crystal  space group  system  theory  remark  result  experimental value
Ba$_{2}$O$_{6}$SnZr  Fm$\bar{3}$m  -  GGA-PBE  doubtful  hole conductivity effective mass (directional harmonic mean) 1.237 m₀  -
Nb(110) surface  Im$\bar{3}$m  9.4 Å film  DFT-LDA  -  density of electronic states g(E) within roughly 0.2 eV on either side of the Fermi level 1.343 states/eV per atom  -
Cd3HgZnTe5  R3m  (11-20) surface, 6.9 Å film  GGA-PBE  -  surface energy γ 0.2 J m⁻²  -
CoFe  P$\bar{3}$m1  $\mathrm{Ni_{Co}}$ defect, under +1.5% of biaxial strain in the (0001) plane, 25% Ni  rSCAN  not the ground state  density of electronic states g(E) within roughly 0.4 eV on either side of the Fermi level 0.888 states/eV per atom; spin polarisation of the electronic states near the Fermi level -69.38 %; total spin magnetic moment of the cell 16.2 Bohr magnetons; largest local magnetic moment (spin contribution) 2.725 Bohr magnetons  -
Br$_{8}$Nb$_{3}$  R$\bar{3}$m  nanosheet, 2 layers  HSE06@PBE  -  CBM depth below vacuum 4.0 eV  -
cubic spinel CdIn$_{2}$O$_{4}$  -  -  HSE06@PBE  -  calculated largest gap near E$_{F}$ 2.307 eV; calculated ε(lowest unoccupied) − ε(highest occupied) 2.307 eV  -
rock-salt GeC  Fm-3m  -  r²SCAN  -  unit-cell parameter a 4.345 Å; ρ$_{calc}$ 6.852 g/cm^3; average nearest-neighbor distance ⟨d$_{NN}$⟩ 2.173 Å; shortest interatomic contact 2.173 Å  -
lacunar spinel GaMo$_{4}$Se$_{8}$(001) surface  -  10.1 Å film  GGA-PBEsol  -  average nearest-neighbor distance ⟨d$_{NN}$⟩ 2.432 Å; vertical distance between the film's topmost and bottommost nuclei 7.914 Å; shortest interatomic contact 2.389 Å  -
GeO$_{8}$Si$_{2}$Sn  Cmm2  -  GGA-PBEsol  -  formation enthalpy -2.2 eV per atom  -
zinc-blende GaP(110) surface  -  9.6 Å film  rSCAN  -  surface energy γ 0.9 J m⁻²  surface energy 1.9 J/m² (zinc-blende, (110) face)
Al$_{2}$GaSb$_{3}$(11$\bar{2}$0) surface  P3m1  10.9 Å film  GGA-PBEsol  -  surface energy γ 0.6 J m⁻²  -
ordered GaP$_{0.4}$As$_{0.6}$(11$\bar{2}$0) surface  R3m  5.9 Å film  GGA-PBE  doubtful: it includes the strain energy of another functional's geometry  surface energy γ 0.6 J m⁻²  -